With r2SCAN, we obtain for the copper interstitial (Cu(i)) in low quartz (SiO2) (charge +1, atom: O with 2 Si at 1.66 to 1.67 Å and 1 Cu at 1.91 Å, 1.9 Å from the defect) a ground-state Bader charge of O of -1.58 e and an O Bader charge variation ΔQ with respect to the perfect lattice of 0.05 e.
Calculations on a surface O atom (bonded to H and Al, and to Si of the adsorbate; donating an H bond to O; 0.3 Å above the adsorbate-free surface's top heavy atom) beside intact adsorbed SiF4 on hydroxylated α-Al2O3(0001) termination with 15.3 μ-OH/nm² (coverage 0.73 per nm²) with r2SCAN on r2SCAN+rVV10 geometries (remark: a bond of the surface opens) yield a Bader charge on O in the ground state of -1.55 e and a Bader charge of O with the core hole (hole charge included) of -0.94 e.
With r2SCAN on r2SCAN+rVV10 geometries, we obtain for a surface O atom (bonded to H and 2 Hf; 0.1 Å above the adsorbate-free surface's top heavy atom) beside reacted hexafluoroacetylacetone (enol) (split into C5HF6O2 (on Hf) and H (on O)) on clean m-HfO2(-111) (coverage 0.76 per nm²) (remark: other products may be lower) a Bader charge on O in the ground state of -1.30 e and a Bader charge of O with the core hole (hole charge included) of -0.82 e.
With r2SCAN on r2SCAN+rVV10 geometries, we obtain for an O atom (in O3Ru; bonded to Ru, and to Si of the surface) of reacted RuO4 (split into O2Ru (on Si) and 2 × O (on Si)) on Si(100)-(2×1), with one H on each dimer atom (coverage 0.85 per nm²) (remark: other products may be lower) a Bader charge on O in the ground state of -1.31 e, a Bader charge of O with the core hole (hole charge included) of -0.83 e and an adsorbate Bader electron gain in the core-hole state (overstates charge transfer) of 0.55.
With r2SCAN, we obtain for the hydrogen interstitial (H(i)) in monoclinic ZrHfO4 in Pc (polar orthorhombic phase, Hf and Zr in alternate (001) planes, charge +1) an atoms-in-molecules (AIM) charge of one oxygen atom 3.7 Å from the defect's center of -1.34 e, an atoms-in-molecules (AIM) charge of one oxygen atom 4.0 Å from the defect's center of -1.34 e, an O Bader charge (mean of 2 atoms, 4.2 Å from defect centre) of -1.33 e, an atoms-in-molecules (AIM) charge of one zirconium atom 4.3 Å from the defect's center of 2.67 e and an atoms-in-molecules (AIM) charge of one oxygen atom 4.5 Å from the defect's center of -1.33 e.
Calculations on a vacancy of O in alpha-quartz GeO2 in P3121 (charge +2) with r2SCAN yield a partial charge q from Bader analysis of one O atom 3.1 Å away from the defect center, the higher in signed value of 2 types there of -1.21 e, an atoms-in-molecules (AIM) charge of one oxygen atom 3.2 Å from the defect's center of -1.26 e, an atoms-in-molecules (AIM) charge of one oxygen atom 3.5 Å from the defect's center of -1.25 e, an atoms-in-molecules (AIM) charge of one oxygen atom 3.7 Å from the defect's center of -1.25 e, an atoms-in-molecules (AIM) charge of one germanium atom 3.9 Å from the defect's center of 2.47 e and an atoms-in-molecules (AIM) charge of one germanium atom 4.3 Å from the defect's center of 2.52 e.
Calculations on an O atom (bonded to C, and to In of the surface; accepting an H bond from O) of intact adsorbed acetylacetone (enol) on pristine InP (110) facet (coverage 0.68 per nm²) with r2SCAN on r2SCAN+rVV10 geometries yield a Bader charge on O in the ground state of -1.24 e.
Calculations on a substitutional selenium impurity at the oxygen site (Se(O)) in monoclinic ZnGaInO4 in P2/m (Ga and Zn ordered in rows, charge +2, on the O site with 2 Ga at 1.90 Å and 2 Zn at 1.99 to 2.34 Å) with r2SCAN yield an atoms-in-molecules (AIM) charge of one oxygen atom 1.8 Å from the defect's center of -1.12 e, an atoms-in-molecules (AIM) charge of one zinc atom 2.3 Å from the defect's center of 1.19 e, a Ga Bader charge (mean of 2 atoms, 2.4 Å from defect centre) of 1.79 e, an O Bader charge (mean of 2 atoms, 2.9 Å from defect centre) of -1.30 e, an atoms-in-molecules (AIM) charge of one zinc atom 3.0 Å from the defect's center of 1.29 e and an O Bader charge (mean of 5 atoms, 3.1 Å from defect centre) of -1.28 e.
Calculations on a surface O atom (bonded to 2 H and Zn; donating an H bond to Br, donating an H bond to O; 0.6 Å above the adsorbate-free surface's top heavy atom) beside reacted HBr (split into Br (on Zn) and H (on O)) on ZnO(0001) (wurtzite, hydroxylated, 5.6 bridging OH/nm²) (coverage 0.92 per nm²) with r2SCAN on r2SCAN+rVV10 geometries (remark: the slab has an unscreened polarization field; other products may be lower) yield a Bader charge on O in the ground state of -1.33 e and a Bader charge of O with the core hole (hole charge included) of -0.85 e.
With r2SCAN on r2SCAN+rVV10 geometries, we obtain for an O atom (in CHO2; bonded to C, and to Al and Ru of the surface) of reacted HCOOH (split into CHO2 (on Al and Ru) and H (on Ru)) on pristine RuAl (110) facet (coverage 1.00 per nm²) (remark: other products may be lower) a Bader charge on O in the ground state of -1.30 e, a Bader charge of O with the core hole (hole charge included) of -0.82 e and an adsorbate Bader electron gain in the core-hole state (overstates charge transfer) of 0.66.
With r2SCAN, we obtain for a substitutional aluminum impurity at the lanthanum site (Al(La)) in A-La2O3 (charge 0, atom: O with 5 La at 2.40 to 2.84 Å, 3.6 Å from the defect) a ground-state Bader charge of O of -1.41 e and an O Bader charge variation ΔQ with respect to the perfect lattice of 0.03 e.
Calculations on a substitutional fluorine impurity at the oxygen site next to a zirconium vacancy defect (F(O)–v(Zr)) in monoclinic ZrO2 (charge -3, on the O site with 3 Zr at 2.05 to 2.16 Å) with r2SCAN yield a net Bader charge of one oxygen atom located 2.4 Å from the center of the defect, for the lower-valued of 2 kinds of site there of -1.29 e, an O Bader charge averaged over 2 atoms of the type with the higher signed value among 2 types 2.4 Å from the defect center of -1.21 e, an atoms-in-molecules (AIM) charge of one zirconium atom 2.7 Å from the defect's center of 2.66 e, an atoms-in-molecules (AIM) charge of one oxygen atom 2.9 Å from the defect's center of -1.30 e, an atoms-in-molecules (AIM) charge of one oxygen atom 3.0 Å from the defect's center of -1.27 e and an atoms-in-molecules (AIM) charge of one zirconium atom 3.0 Å from the defect's center of 2.66 e.
With r2SCAN on r2SCAN+rVV10 geometries, we obtain for an O atom (in ClMoO2; bonded to Mo; one of 2 alike) of the adsorbed product of the step Ge-H* + MoO2Cl2 → Ge-MoO2Cl* + HCl on Ge(100)-(2×1), with one H on each dimer atom (coverage 0.78 per nm²) (remark: the product may have lower forms; less sure, as electrons probably drifted into a level that the hole pulls down) a Bader charge of O with the core hole (hole charge included) of -0.57 e and an adsorbate Bader electron gain in the core-hole state (overstates charge transfer) of 0.61.
With r2SCAN on r2SCAN+rVV10 geometries, we obtain for an O atom (in Cl2HMoO2; bonded to Mo; accepting an H bond from O) of reacted MoO2Cl2 (split into Cl2MoO (on Ge and H) and O (on Ge and Si)) on Si0.5Ge0.5(100) with every Si–Ge dimer saturated by OH (on Si) and H (on Ge), adjacent dimers in a row oppositely oriented (coverage 0.82 per nm²) (remark: one random arrangement of the alloy; other products may be lower; less sure, as electrons probably drifted into a level that the hole pulls down) a Bader charge of O with the core hole (hole charge included) of -0.53 e and an adsorbate Bader electron gain in the core-hole state (overstates charge transfer) of 0.50.
With r2SCAN, we obtain for O trapped at a vacancy of Ni in Ni2Si in Pnma (the lowest of the inequivalent Ni sites, O next to 2 Si and 2 Ni) an O Bader charge of -1.58 e and a QTAIM atomic basin volume of O of 10.2 Å3.
Calculations on a substitutional bromine impurity at the oxygen site (Br(O)) in bixbyite In2O3 (charge +3, atom: O with 1 Br at 1.82 Å and 2 In at 2.32 to 2.33 Å, 1.8 Å from the defect) with r2SCAN yield a ground-state Bader charge of O of -0.94 e.
Calculations on a substitutional zinc impurity at the titanium site (Zn(Ti)) in rutile (TiO2) (charge 0) with r2SCAN yield an O Bader charge (mean of 5 atoms, 2.0 Å from defect centre) of -1.15 e, an atoms-in-molecules (AIM) charge of one titanium atom 2.9 Å from the defect's center of 2.35 e, an atoms-in-molecules (AIM) charge of one oxygen atom 2.9 Å from the defect's center of -0.63 e, an atoms-in-molecules (AIM) charge of one titanium atom 3.1 Å from the defect's center of 2.33 e, an O Bader charge (mean of 2 atoms, 3.3 Å from defect centre) of -1.18 e and a Ti Bader charge (mean of 2 atoms, 3.4 Å from defect centre) of 2.34 e.
Calculations on an O atom (in CO; bonded to C, and to Mo of the surface) of reacted COS (split into CO (on Mo) and S (on Mo)) on bare Mo(110) (coverage 0.89 per nm²) with r2SCAN on r2SCAN+rVV10 geometries (remark: other products may be lower) yield a Bader charge on O in the ground state of -1.18 e, a Bader charge of O with the core hole (hole charge included) of -0.78 e and an adsorbate Bader electron gain in the core-hole state (overstates charge transfer) of 0.91.
Calculations on O migration by the interstitial mechanism in Zr in P63/mmc (at the highest saddle for diffusion in three dimensions, O next to 3 Zr) with r2SCAN yield an O Bader charge of -1.42 e and a QTAIM atomic basin volume of O of 11.7 Å3.
Calculations on an O atom (bonded to 1 Ti at 2.06 Å, 2 Hf at 2.14 to 2.21 Å and 1 La at 2.48 Å; bonded to the added La; 2.1 Å into the amorphous HfO2 from the electrode's outer plane) at La on Hf's site (2.9 Å into the amorphous HfO2 from the electrode's outer plane) in a stack of a-HfO2/a-SiO2 between TiN(001) electrodes with 1.7 extra O atoms per nm² with r2SCAN (remark: one small model of the interface; includes a wider rearrangement of the stack) yield a Bader charge on O in the ground state of -1.36 e and a core-hole-induced increase in on-site electron occupation for bands within about 1 eV of EF of -0.01.
Calculations on a substitutional nitrogen impurity at the oxygen site next to a substitutional tin impurity at the gallium site (N(O)–Sn(Ga)) in monoclinic Ga2O3 (charge 0, on the O site with 4 Ga at 1.87 to 2.07 Å and the Ga site with 6 O at 1.94 to 2.07 Å) with r2SCAN yield an O Bader charge (mean of 2 atoms, 2.2 Å from defect centre) of -1.31 e, an atoms-in-molecules (AIM) charge of one gallium atom 2.3 Å from the defect's center of 1.95 e, an atoms-in-molecules (AIM) charge of one oxygen atom 2.4 Å from the defect's center of -1.31 e, an atoms-in-molecules (AIM) charge of one gallium atom 2.4 Å from the defect's center of 1.93 e, an atoms-in-molecules (AIM) charge of one oxygen atom 2.5 Å from the defect's center of -1.31 e and an atoms-in-molecules (AIM) charge of one gallium atom 2.5 Å from the defect's center of 1.84 e.